Calculated properties

Calculations on O₄PbW (space group #141) with r2SCAN meta-GGA yield a formation energy of -2.03 eV per atom. Measurements on O4PbW (stolzite, I41/a) find a formation enthalpy of -268.1 kcal/mol.